First-principles data

Crystal	Space group	Functional	Result
Y2B5	P21/c	DFT (r2SCAN)	real part of the dielectric constant at a wavelength of 633 nm 3.9; imaginary relative permittivity (2nk) at 633 nm 14
RhGa2Sn	Cmcm	DFT (r2SCAN)	width of the energy range where the principal components of Re ε differ in sign 0.00 eV; interband ε2 averaged over 800–2500 nm 39
C16H16O5	P21	hybrid DFT (HSE06)	calculated E_gap 4.1 eV
MgMn2O4	I41/amd	r²SCAN+U	Mn 3d PDOS per atom integrated over occupied states 4.9; mean energy of the filled manganese 3d states measured from the valence band edge -3.63 eV; O 2p PDOS per atom integrated over occupied states 5.2; mean energy of the filled oxygen 2p states measured from the valence band edge -3.52 eV
Ti2MnFe	Fm-3m	DFT (r2SCAN)	Ti–Fe nearest-neighbor distance 2.63 Å; Ti–Mn nearest-neighbor distance 2.63 Å
Rh6Pt	C2/m	DFT (r2SCAN)	unscreened Drude plasma energy 8.53 eV; smallest principal value of unscreened ħω_p 8.28 eV; position of the lowest plasmon resonance 8.96 eV; localised surface plasmon Q factor (−ε1/ε2) for 633 nm light 1.2; total solar absorptance of an opaque surface 16 %; visible light transmittance of a 10 nm film 11 %
Sr3Rh2Sn4	C2/m	DFT (r2SCAN)	principal EFG component Vzz at the Rh site 4.46 ×10²¹ V/m²; electric field gradient asymmetry η at the rhodium nucleus 0.67
SrPt2Zn9	I41/amd	DFT (r2SCAN)	11 component of the elastic stiffness tensor in Voigt notation 127 GPa; 12 component of the elastic stiffness tensor in Voigt notation 100 GPa; 13 component of the elastic stiffness tensor in Voigt notation 61.2 GPa; 33 component of the elastic stiffness tensor in Voigt notation 176 GPa; 44 component of the elastic stiffness tensor in Voigt notation 28.6 GPa; 66 component of the elastic stiffness tensor in Voigt notation 26.2 GPa
C12H11BrO4	P-1	r²SCAN+rVV10	n-type DOS effective mass 3.2 mₑ; 300 K effective density of conduction-band states NC 1.5e+20 per cm³; energy separation to the next conduction band 0.06 eV; hole mass 4.5 mₑ; mdh* 6.4 mₑ; NV (300 K) 4e+20 per cm³
AgRhS2	P21/m	DFT (r2SCAN)	n-type DOS effective mass 1.0 mₑ; 300 K effective density of conduction-band states NC 2.5e+19 per cm³; energy separation to the next conduction band 0.53 eV; hole mass 1.4 mₑ; mdh* 5.5 mₑ; NV (300 K) 3.2e+20 per cm³
RbSr2NpO6	P21/c	r²SCAN+SOC	hole-band spin splitting 0.00 meV; valence-band spin-splitting coefficient α 0.00 eV Å; spin-splitting energy ΔE (CB) 0.00 meV; conduction-band spin-splitting constant α 0.00 eV Å
Tl2GeTe3O12	R-3m	DFT (r2SCAN)	convex hull distance ΔE_hull 0.0 meV/atom; cohesive energy 3.89 eV/atom; mass per unit volume 7.02 g/cm3; ΔHf (incl. SOC) -1.134 eV/atom